* titanium platinum nickel silicide Ti₄Pt₃NiSi₈ (Pm, no. 6), -1% uniaxial deformation along [001]: DFT (PBE) maximum distance from Pt to its first-shell neighbors 2.929 Å, mean ε_trans 0.360 %
* CoPtNi6Si8 (Pm), at 5 GPa: DFT (PBEsol) maximum distance from Pt to its first-shell neighbors 2.746 Å, relative volume change -2.479 %
* ordered PtGe₀.₂₅Si₀.₇₅ (Pm, no. 6), +0.5% uniaxial deformation along [010]: DFT (PBEsol) maximum distance from Pt to its first-shell neighbors 2.979 Å, mean ε_trans -0.197 %
* cobalt platinum silicide CoPtSi₂ (P2₁, no. 4), -1% isotropic strain within the (001) plane: DFT (PBE) maximum distance from Pt to its first-shell neighbors 3.011 Å, ε⊥ (normal to the (001) plane) 1.796 %
* CoPtNi (Imm2), +2% biaxial strain in the (001) plane: DFT (PBE) maximum distance from Pt to its first-shell neighbors 2.706 Å, ε⊥ (normal to the (001) plane) -1.520 %
* Pt₂Pd₂GeSi₃ (Pm, no. 6), -0.75% uniaxial deformation along [010]: DFT (PBEsol) maximum distance from Pt to its first-shell neighbors 2.963 Å, mean ε_trans 0.317 %
* platinum palladium selenide PtPdSe₄ (P2₁/c, no. 14), -1% uniaxial deformation along [001]: rev-vdW-DF2 maximum distance from Pt to its first-shell neighbors 2.468 Å, mean ε_trans 0.351 %
* platinum nickel silicide PtNiSi₂ (Pmc2₁, no. 26): DFT (PBE) maximum distance from Pt to its first-shell neighbors 2.824 Å
* platinum nickel germanide PtNiGe₂ (Pmc2₁, no. 26), +1% uniaxial deformation along [100]: DFT (PBE) maximum distance from Pt to its first-shell neighbors 2.930 Å, mean ε_trans -0.330 %
* intermetallic Fe₉PtSn₂ (Cmmm, no. 65), +1.2% uniaxial deformation along [100]: DFT (PBEsol) maximum distance from Pt to its first-shell neighbors 2.661 Å, mean ε_trans -0.357 %
* PtSi₂C₂Sn (Imm2, no. 44), -1% uniaxial deformation along [100]: DFT (PBE) maximum distance from Pt to its first-shell neighbors 2.385 Å, mean ε_trans 0.160 %
* intermetallic Co₂CuPtAl₄ (P1, no. 1), +1.6% uniaxial deformation along [001]: r2SCAN meta-GGA maximum distance from Pt to its first-shell neighbors 3.041 Å, mean ε_trans -0.467 %
* platinum palladium cobalt silicide PtPdCo₂Si₄ (Pm, no. 6), -2% uniaxial deformation along [010]: DFT (PBE) maximum distance from Pt to its first-shell neighbors 2.924 Å, mean ε_trans 0.777 %
* platinum palladium silicide PtPdSi₂ (Pmc2₁, no. 26), +3% isotropic strain within the (001) plane: DFT (PBEsol) maximum distance from Pt to its first-shell neighbors 2.996 Å, ε⊥ (normal to the (001) plane) -2.415 %
* palladium platinum nickel silicide PdPt₂NiSi₄ (Pm, no. 6), pressurized to 2 GPa: r2SCAN meta-GGA maximum distance from Pt to its first-shell neighbors 2.910 Å, relative volume change -1.077 %
* Pt2SnSi (Pmn21), +2% biaxial strain in the (001) plane: r2SCAN meta-GGA maximum distance from Pt to its first-shell neighbors 2.978 Å, ε⊥ (normal to the (001) plane) -2.138 %
* intermetallic Fe₃PtNi₈ (Pmmm, no. 47): DFT (PBEsol) maximum distance from Pt to its first-shell neighbors 2.574 Å
* PtNiCu2Al4 (Pmm2): DFT (PBE) maximum distance from Pt to its first-shell neighbors 3.089 Å
* intermetallic MnFePtNi₉ (Amm2, no. 38), +2.4% isotropic strain within the (001) plane: DFT (PBEsol) maximum distance from Pt to its first-shell neighbors 2.572 Å, ε⊥ (normal to the (001) plane) -1.562 %
* platinum nickel silicide PtNi₃Si₄ (Pm, no. 6), -0.5% isotropic strain within the (001) plane: DFT (PBEsol) maximum distance from Pt to its first-shell neighbors 2.755 Å, ε⊥ (normal to the (001) plane) 0.483 %
* Pt₂Ni₂SiGe₃ (Pm, no. 6), +0.5% uniaxial deformation along [001]: DFT (PBEsol) maximum distance from Pt to its first-shell neighbors 2.916 Å, mean ε_trans -0.177 %
* PtNi₃GeSi₃ (Pm, no. 6), pressurized to 9 GPa: DFT (PBEsol) maximum distance from Pt to its first-shell neighbors 2.762 Å, relative volume change -4.460 %
* intermetallic NiPtCd₂Al₈ (P2/m, no. 10), +0.75% isotropic strain within the (001) plane: DFT (PBEsol) maximum distance from Pt to its first-shell neighbors 2.602 Å, ε⊥ (normal to the (001) plane) -0.762 %
* intermetallic FeCoPt (Imm2, no. 44), -1% uniaxial deformation along [010]: DFT (PBEsol) maximum distance from Pt to its first-shell neighbors 2.640 Å, mean ε_trans 0.422 %